Computed values

[HSE06] GaAl2P2As (P3m1, trigonal), at a pressure of 1 GPa: theoretical minimum direct band gap = 2.596 eV
[PBEsol] Au2MgSiSe2Te2 (C2, monoclinic): formation energy from the elements = -0.29 eV per atom
[PBEsol] TiTaNb2 (F-43m, cubic) (remark: without LO-TO splitting): highest-frequency Γ mode without LO–TO splitting = 213 cm^-1
[PBEsol] BaPbC4N4S4 (C2, monoclinic): formation energy from the elements = -0.17 eV per atom
[SevenNet-0 (machine-learned potential)] ordered Ge0.5Sn0.5Te0.5Se0.5 (Cm, monoclinic) (remark: doubtful: it relaxed to a cell whose proportions differ from the given one's by over 8%): Debye temperature ΘD from the average sound velocity = 110.6 K
[PBEsol] Rb3AgI4 (Cmmm, orthorhombic): formation energy from the elements = -1.25 eV per atom
[PBEsol] Zn2Ge2PAs3 (C2): average volume per atom = 21.7 Å^3/atom
[rMS-RPBEl] hexagonal diamond Si (P63/mmc), -0.75% biaxial strain in the (0001) plane: energy relative to the unstrained structure = 1.711 meV atom⁻¹, ⟨σ∥⟩ (tension positive) = -1.805 GPa
[MACE-MPA-0 (machine-learned potential)] Hf2NbRh6Zn3 (Immm, orthorhombic): average volume per atom = 15.2 Å^3/atom
[BEEF-vdW] ScNb2Al (P4/mmm, tetragonal) (remark: doubtful): Fermi velocity averaged over the Fermi surface = 2.543 10⁵ m/s
[MACE-MPA-0 (machine-learned potential)] Ag2PbCdCl6 (R3) (remark: without LO-TO splitting): highest-frequency Γ mode without LO–TO splitting = 235 cm^-1
[r²SCAN+D3(BJ)] GaAlTeS (P3m1), -2.4% biaxial strain in the (0001) plane, other dimensions held (remark: doubtful: two programs disagree under rev-vdW-DF2): theoretical band gap Eg = 0.73 eV